DFT results

- CrSb2 in Pnnm: GGA-PBEsol energy of formation 0.1 eV per atom